Simulation summary

LuTeCl (Pmmn) by r2SCAN+rVV10 => me* along b 0.70 mₑ, electron effective mass along a 0.89 mₑ, c-axis electron effective mass 1.7 mₑ
In2VCl5 (indium vanadium chloride) (Imm2) by r2SCAN+U+rVV10 => net spin moment 0.25 Bohr magnetons per atom
intermetallic TiMnNiGa (F-43m) by r²SCAN => ħω_p 1.96 eV, Fermi velocity vF (rms) 1.39 ×10⁵ m/s, resistivity–mean free path product (ρλ) 19.7 ×10⁻¹⁶ Ω m²
Sc4GeTeSe2 (P2/m) by r²SCAN => interband ε2 averaged over 800–2500 nm 8.7
Ti4VO8 (titanium vanadium oxide) (P1) by r2SCAN+U => Curie–Weiss θ -63 K
ClO2BF4 (Cc) by r2SCAN+rVV10 => electron band mass 7.50 mₑ
intermetallic CaAuZn4 (Cmcm) by r²SCAN => Au 5d PDOS per atom integrated over occupied states 9.8, barycentre of the filled part of the Au 5d band referenced to the Fermi energy -5.13 eV, Zn 3d PDOS per atom integrated over occupied states 10, barycentre of the filled part of the Zn 3d band referenced to the Fermi energy -7.46 eV
Hf3Mo3AsP2 (P-62m) by r²SCAN => Hf 5d PDOS per atom integrated over occupied states 3.1, barycentre of the filled part of the Hf 5d band referenced to the Fermi energy -2.80 eV, Mo 4d PDOS per atom integrated over occupied states 5.5, barycentre of the filled part of the Mo 4d band referenced to the Fermi energy -2.16 eV, As 4s PDOS per atom integrated over occupied states 1.3, barycentre of the filled part of the As 4s band referenced to the Fermi energy -12.69 eV
LuAgSi (lutetium silver silicide) (P-62m) by r²SCAN => average Bader volume per Lu atom 14.9 Å3, average Bader volume per Ag atom 20.0 Å3, average Bader volume per Si atom 21.7 Å3
PuSI (Pmmn) by r2SCAN+rVV10 => average Bader volume per Pu atom 21.6 Å3, average Bader volume per S atom 31.8 Å3, average Bader volume per I atom 53.5 Å3
intermetallic Sc2ZrCo (Pnma) by r²SCAN => shortest Zr–Co distance 2.41 Å, shortest Sc–Co distance 2.57 Å
Ni2PaO6 (C2/m) by r2SCAN+U => net spin moment 0.11 Bohr magnetons per atom
NaCrSnSe4 (Pm) by r2SCAN+rVV10 shifted to the HSE06 gap => refractive index approximately perpendicular to (001) at a wavelength of 589 nm 2.92, refractive index along the b axis at 589 nm 3.40, principal refractive index at 589 nm (6° from a) 3.42
intermetallic HfTaRu2 (Fm-3m) by r²SCAN => density of states at the Fermi level with spin-orbit coupling 0.74 per eV per atom, cohesive energy including spin-orbit coupling 7.04 eV per atom
Fr2AgBr5 (francium silver bromide) (I4mm) by r2SCAN+rVV10 => E(VB) − E(VB−1) 0.07 eV
BaCoRhAs2 (barium cobalt rhodium arsenide) (I-4m2) by r²SCAN => shortest Co–As distance 2.40 Å, shortest Rh–As distance 2.40 Å, shortest Ba–As distance 3.45 Å